Simulation summary

According to r2SCAN meta-GGA, V₄Ru₅Pd (P4/mmm, no. 123) has a K0 of 244 GPa.

According to r2SCAN+rVV10, C₂₀H₂₈N₄NiO₁₄ (P-1, no. 2) has a G-modulus of 11.7 GPa, a Young's modulus (Y) of 30.5 GPa, a negative ratio of transverse to axial strain of 0.30, a density of 1.76 g/cm³, a bulk modulus of 20.5 GPa and a universal elastic anisotropy index of 3.5.

At the r2SCAN+rVV10 shifted to the HSE06 gap level, NaCSO₃Cl₃·H₂O (P2₁/c, no. 14) shows a refractive index at 589 nm for light polarized along a of 1.59, a refractive index n along [010] at λ = 589 nm of 1.69 and a refractive index n for 589 nm light polarised normal to (001) of 1.69.

At the r2SCAN+rVV10 level, LaMnInTe₃ (Cmcm, no. 63) shows a me*[001] of 1.5 m_e, an electron effective mass along the a axis of 1.9 m_e and an electron effective mass along the b axis of 2.4 m_e.

At the r2SCAN+U level, RbNp₂F₈ (C2/m, no. 12) shows a 4p-projected electron count per Rb site in the occupied bands of 6.0, a centroid of the occupied Rb 4p PDOS (E_VBM = 0) of -10.28 eV, a 6d-projected electron count per Np site in the occupied bands of 1.0, a centroid of the occupied Np 6d PDOS (E_VBM = 0) of -6.34 eV, a 5f-projected electron count per Np site in the occupied bands of 3.8 and a centroid of the occupied Np 5f PDOS (E_VBM = 0) of -1.36 eV.

According to r2SCAN+U, PbV6O11 (C2/m) has a mean Pb Bader volume of 19.8 Å^3, a mean V Bader volume of 7.6 Å^3 and a mean O Bader volume of 11.6 Å^3.

At the r2SCAN meta-GGA level, ordered Hf₀.₅Zr₄.₅Zn (P4/mmm, no. 123) shows an ε″ (interband, 0.5 eV) of 98, an ε″ (interband, 0.75 eV) of 81, an ε″ (interband, 1 eV) of 58, an ε″ (interband, 1.25 eV) of 47, an ε″ (interband, 1.5 eV) of 35 and an ε″ (interband, 2 eV) of 20.

According to HSE06 hybrid DFT, EuOF (P4/nmm, no. 129) has a theoretical smallest direct band-gap energy Eg,dir of 3.04 eV.

According to r2SCAN meta-GGA, Sr₃In₂Ga₂ (C2/m, no. 12) has a plasma frequency ωp of 2.83 eV, a √⟨v_F²⟩ of 5.12 ×10⁵ m/s, a resistivity–mean free path product (ρλ) of 33.2 ×10⁻¹⁶ Ω m², a lowest Drude plasma frequency of 1.32 eV, an ωp,max of 4.33 eV and a figure of merit ρλ along the optimal transport axis of 15.2 ×10⁻¹⁶ Ω m².

According to r2SCAN meta-GGA, Ca₃CuAl₃Ge₂ (P-62m, no. 189) has a Ca 3d partial density of states at the Fermi level per eV per Ca atom of 0.12, a Cu 3d partial density of states at the Fermi level per eV per Cu atom of 0.086, an Al 3p partial density of states at the Fermi level per eV per Al atom of 0.16, a Ge 4s partial density of states at the Fermi level per eV per Ge atom of 0.035 and a Ge 4p partial density of states at the Fermi level per eV per Ge atom of 0.18.

According to r2SCAN meta-GGA, Y₄AuGa₁₂ (Im-3m, no. 229) has a CIE L* of 86, a CIELAB red-green coordinate a* of -1, a CIELAB yellow-blue coordinate b* of 0.00 and a C* of 1.

According to r2SCAN+rVV10, In₃Te₄ (R-3m, no. 166) has a volume-normalized absorption cross section of a small nanosphere in water (400–700 nm) of 11 μm²/μm³ and a volume-normalized absorption cross section of a small nanosphere in water (700–1350 nm) of 5.7 μm²/μm³.

At the r2SCAN meta-GGA level, La₃RuIn (P6₃/mmc, no. 194) shows an elastic stiffness constant C11 of 76.2 GPa, an elastic stiffness constant C12 of 25.2 GPa, an elastic stiffness constant C13 of 23.1 GPa, an elastic stiffness constant C33 of 89.3 GPa and an elastic stiffness constant C44 of 23.4 GPa.

At the r2SCAN+U level, Li₇MoO₆ (P1, no. 1) shows a volume magnetization μ0M of 0.092 T.

According to r2SCAN meta-GGA, Am (Fm-3m, no. 225) has an elastic stiffness constant C11 of 33.2 GPa, an elastic stiffness constant C12 of 18.6 GPa and an elastic stiffness constant C44 of 23.1 GPa.

At the r2SCAN meta-GGA level, Ni₃RhPt₁₂ (P4/mmm, no. 123) shows a local magnetic moment on Rh of 0.97 Bohr magnetons.